Computed values

Calculations on SrMn(PO4)2 (space group No. 12) with r2SCAN+U shifted to the HSE06 gap yield a n_∞ of 1.89, a high-frequency dielectric constant ε_∞ of 3.57, a refractive index at 589 nm of 1.96, a birefringence in the long-wavelength limit of 0.047, a birefringence at a wavelength of 589 nm of 0.065 and an Abbe number of 15.
Calculations on CaZnAsBr (space group R-3m) with r2SCAN+rVV10 shifted to the HSE06 gap yield a n_∞ of 2.56, a high-frequency dielectric constant ε_∞ of 6.53, a refractive index at 589 nm of 2.82, a birefringence in the long-wavelength limit of 0.133, a birefringence at a wavelength of 589 nm of 0.266 and an E_onset (direct absorption, α = 1/μm) of 2.44 eV.
With r2SCAN shifted to the HSE06 gap, we obtain for yttrium bismuth oxide (YBi15O24) (space group No. 6) a n_∞ of 2.34, a high-frequency dielectric constant ε_∞ of 5.48, a refractive index at 589 nm of 2.46, a birefringence in the long-wavelength limit of 0.020, a birefringence at a wavelength of 589 nm of 0.028 and an Abbe number of 14.
Calculations on orthorhombic CaVO3 (space group Pnma) with r2SCAN+U shifted to the HSE06 gap yield a n_∞ of 2.51, a high-frequency dielectric constant ε_∞ of 6.31, a refractive index at 589 nm of 2.94, a birefringence in the long-wavelength limit of 0.270, a birefringence at a wavelength of 589 nm of 0.689 and an E_onset (direct absorption, α = 1/μm) of 1.94 eV.
With r2SCAN+rVV10 shifted to the HSE06 gap, we obtain for SnClF (space group No. 62) a n_∞ of 2.00, a high-frequency dielectric constant ε_∞ of 3.99, a refractive index at 589 nm of 2.06, a birefringence in the long-wavelength limit of 0.103, a birefringence at a wavelength of 589 nm of 0.119 and an Abbe number of 21.
With r2SCAN+rVV10 shifted to the HSE06 gap, we obtain for Te17Se12 (space group No. 1) a n_∞ of 3.71, a high-frequency dielectric constant ε_∞ of 13.8, a refractive index at 589 nm of 4.11, a birefringence in the long-wavelength limit of 0.300, a birefringence at a wavelength of 589 nm of 0.728 and an E_onset (direct absorption, α = 1/μm) of 1.06 eV.
With r2SCAN+rVV10 shifted to the HSE06 gap, we obtain for C15H15FN2OS (space group No. 9) a n_∞ of 1.84, a high-frequency dielectric constant ε_∞ of 3.38, a refractive index at 589 nm of 1.91, a birefringence in the long-wavelength limit of 0.462, a birefringence at a wavelength of 589 nm of 0.560 and an Abbe number of 14.
With r2SCAN shifted to the HSE06 gap + SOC, we obtain for BaBiCuSe3 (space group P21/m) a n_∞ of 3.06, a high-frequency dielectric constant ε_∞ of 9.35, a refractive index at 589 nm of 3.54, a birefringence in the long-wavelength limit of 0.237, a birefringence at a wavelength of 589 nm of 0.359 and an E_onset (direct absorption, α = 1/μm) of 1.22 eV.
Calculations on CrSeCl (space group P3m1) with r2SCAN+rVV10 shifted to the HSE06 gap yield a n_∞ of 2.48, a high-frequency dielectric constant ε_∞ of 6.15, a refractive index at 589 nm of 2.68, a birefringence in the long-wavelength limit of 0.292, a birefringence at a wavelength of 589 nm of 0.368 and an E_onset (direct absorption, α = 1/μm) of 2.96 eV.
With r2SCAN+rVV10 shifted to the HSE06 gap, we obtain for HfSe2S (space group No. 11) a n_∞ of 3.08, a high-frequency dielectric constant ε_∞ of 9.50, a refractive index at 589 nm of 3.50, a birefringence in the long-wavelength limit of 0.916, a birefringence at a wavelength of 589 nm of 1.383 and an E_onset (direct absorption, α = 1/μm) of 1.58 eV.
With r2SCAN+rVV10 shifted to the HSE06 gap, we obtain for terbium erbium iodide (TbErI6) (space group No. 5) a n_∞ of 2.09, a high-frequency dielectric constant ε_∞ of 4.37, a refractive index at 589 nm of 2.18, a birefringence in the long-wavelength limit of 0.035, a birefringence at a wavelength of 589 nm of 0.047 and an Abbe number of 16.
Calculations on cesium mercury iodide (Cs2HgI4) (space group No. 11) with r2SCAN+rVV10 shifted to the HSE06 gap yield a n_∞ of 1.96, a high-frequency dielectric constant ε_∞ of 3.83, a refractive index at 589 nm of 2.06, a birefringence in the long-wavelength limit of 0.033, a birefringence at a wavelength of 589 nm of 0.078 and an Abbe number of 9.7.
Calculations on Na2BaCuV2O8 (space group No. 15) with r2SCAN shifted to the HSE06 gap yield a n_∞ of 1.91, a high-frequency dielectric constant ε_∞ of 3.65, a refractive index at 589 nm of 1.95, a birefringence in the long-wavelength limit of 0.020, a birefringence at a wavelength of 589 nm of 0.020 and an Abbe number of 32.
With r2SCAN+rVV10 shifted to the HSE06 gap, we obtain for GdAt3 (space group R-3) a n_∞ of 2.17, a high-frequency dielectric constant ε_∞ of 4.70, a refractive index at 589 nm of 2.27, a birefringence in the long-wavelength limit of 0.021, a birefringence at a wavelength of 589 nm of 0.029 and an Abbe number of 16.
Calculations on sodium promethium samarium sulfide (Na4Pm3SmS8) (space group No. 166) with r2SCAN shifted to the HSE06 gap yield a n_∞ of 2.24, a high-frequency dielectric constant ε_∞ of 5.02, a refractive index at 589 nm of 2.36, a birefringence in the long-wavelength limit of 0.123, a birefringence at a wavelength of 589 nm of 0.153 and an Abbe number of 14.
With r2SCAN shifted to the HSE06 gap, we obtain for SrYb(CN2)Cl2 (space group No. 8) a n_∞ of 1.84, a high-frequency dielectric constant ε_∞ of 3.40, a refractive index at 589 nm of 1.90, a birefringence in the long-wavelength limit of 0.226, a birefringence at a wavelength of 589 nm of 0.245 and an Abbe number of 16.
With r2SCAN+rVV10 shifted to the HSE06 gap, we obtain for PbFCl-type SrIF a n_∞ of 1.87, a high-frequency dielectric constant ε_∞ of 3.49, a refractive index at 589 nm of 1.91, a birefringence in the long-wavelength limit of 0.057, a birefringence at a wavelength of 589 nm of 0.062 and an Abbe number of 31.
Calculations on HgB2C8N8 (space group No. 164) with r2SCAN+rVV10 shifted to the HSE06 gap yield a n_∞ of 1.62, a high-frequency dielectric constant ε_∞ of 2.62, a refractive index at 589 nm of 1.64, a birefringence in the long-wavelength limit of 0.003, a birefringence at a wavelength of 589 nm of 0.004 and an Abbe number of 48.
Calculations on CaZnOSe (space group Cmc21) with r2SCAN shifted to the HSE06 gap yield a n_∞ of 2.15, a high-frequency dielectric constant ε_∞ of 4.64, a refractive index at 589 nm of 2.24, a birefringence in the long-wavelength limit of 0.119, a birefringence at a wavelength of 589 nm of 0.145 and an Abbe number of 18.
With r2SCAN+U shifted to the HSE06 gap, we obtain for sodium manganese aluminum fluoride (NaMnAlF6) (space group No. 163) a n_∞ of 1.41, a high-frequency dielectric constant ε_∞ of 1.99, a refractive index at 589 nm of 1.42, a birefringence in the long-wavelength limit of 0.010, a birefringence at a wavelength of 589 nm of 0.011 and an Abbe number of 100.
Calculations on SiN2 (space group No. 205) with r2SCAN shifted to the HSE06 gap yield a n_∞ of 2.21, a high-frequency dielectric constant ε_∞ of 4.86, a refractive index at 589 nm of 2.23, an Abbe number of 65, an E_onset (direct absorption, α = 1/μm) of 7.55 eV and a theoretical absorption onset relative to the band gap of 0.81 eV.
With r2SCAN+rVV10 shifted to the HSE06 gap, we obtain for C12H12DyNaO12 (space group No. 20) a n_∞ of 1.68, a high-frequency dielectric constant ε_∞ of 2.82, a refractive index at 589 nm of 1.72, a birefringence in the long-wavelength limit of 0.205, a birefringence at a wavelength of 589 nm of 0.243 and an Abbe number of 26.
With r2SCAN shifted to the HSE06 gap, we obtain for ZrRhSb (space group F-43m) a n_∞ of 3.79, a high-frequency dielectric constant ε_∞ of 14.4, a refractive index at 589 nm of 4.60, an E_onset (direct absorption, α = 1/μm) of 2.49 eV, a theoretical absorption onset relative to the band gap of 0.95 eV and an E_onset (direct absorption, α = 10/μm) of 2.53 eV.
Calculations on SrBiFeTiO6 (space group No. 146) with r2SCAN+U shifted to the HSE06 gap yield a n_∞ of 2.29, a high-frequency dielectric constant ε_∞ of 5.26, a refractive index at 589 nm of 2.39, a birefringence in the long-wavelength limit of 0.070, a birefringence at a wavelength of 589 nm of 0.088 and an Abbe number of 17.
With r2SCAN shifted to the HSE06 gap + SOC, we obtain for silver bismuth tin sulfide (Ag3Bi3SnS8) (space group No. 166) a n_∞ of 3.64, a high-frequency dielectric constant ε_∞ of 13.3, a refractive index at 589 nm of 4.51, a birefringence in the long-wavelength limit of 0.357, a birefringence at a wavelength of 589 nm of 0.154 and an E_onset (direct absorption, α = 1/μm) of 1.56 eV.
With r2SCAN shifted to the HSE06 gap, we obtain for Ca2Rh3O8 (space group C2/m) a n_∞ of 2.92, a high-frequency dielectric constant ε_∞ of 8.50, a refractive index at 589 nm of 2.02, a birefringence in the long-wavelength limit of 1.110, a birefringence at a wavelength of 589 nm of 0.610 and an E_onset (direct absorption, α = 1/μm) of 1.58 eV.
With r2SCAN shifted to the HSE06 gap, we obtain for sodium lead neptunium fluoride (Na2PbNpF8) (space group No. 47) a n_∞ of 1.58, a high-frequency dielectric constant ε_∞ of 2.51, a refractive index at 589 nm of 1.60, a birefringence in the long-wavelength limit of 0.030, a birefringence at a wavelength of 589 nm of 0.036 and an Abbe number of 44.
Measurements on KH2PO4 (I-42d) find a refractive index of 1.51 (tetragonal, 298 K), an electronic permittivity of 2.28 (single crystal, at 500 nm, in the basal plane, square of index near 500 nm, not long-wavelength limit) and a size of the birefringence of 0.0339 (at 1064 nm). Calculations on paraelectric KH2PO4 with r2SCAN shifted to the HSE06 gap yield a n_∞ of 1.52, a high-frequency dielectric constant ε_∞ of 2.32, a refractive index at 589 nm of 1.53, a birefringence in the long-wavelength limit of 0.047, a birefringence at a wavelength of 589 nm of 0.048 and an Abbe number of 88.
With r2SCAN shifted to the HSE06 gap, we obtain for magnesium cadmium sulfide (Mg2CdS3) (space group No. 43) a n_∞ of 2.07, a high-frequency dielectric constant ε_∞ of 4.28, a refractive index at 589 nm of 2.14, a birefringence in the long-wavelength limit of 0.004, a birefringence at a wavelength of 589 nm of 0.006 and an Abbe number of 19.
Calculations on TmHBrCl (space group No. 186) with r2SCAN+rVV10 shifted to the HSE06 gap yield a n_∞ of 2.03, a high-frequency dielectric constant ε_∞ of 4.11, a refractive index at 589 nm of 2.08, a birefringence in the long-wavelength limit of 0.085, a birefringence at a wavelength of 589 nm of 0.097 and an Abbe number of 30.
With r2SCAN+rVV10 shifted to the HSE06 gap, we obtain for C10H8N6O7 (space group P-1) a n_∞ of 1.91, a high-frequency dielectric constant ε_∞ of 3.65, a refractive index at 589 nm of 2.04, a birefringence in the long-wavelength limit of 0.616, a birefringence at a wavelength of 589 nm of 0.783 and an Abbe number of 6.8.
Calculations on strontium titanium hydride (SrTiH5) (space group No. 62) with r2SCAN shifted to the HSE06 gap yield a n_∞ of 2.43, a high-frequency dielectric constant ε_∞ of 5.93, a refractive index at 589 nm of 3.36, a birefringence in the long-wavelength limit of 0.765, a birefringence at a wavelength of 589 nm of 2.519 and an E_onset (direct absorption, α = 1/μm) of 1.87 eV.